DFT results

| Compound | Space group | Method | Density [g/cm³] |
|---|---|---|---|
| NaReN3 | P1 | GGA-PBEsol | 6.08 |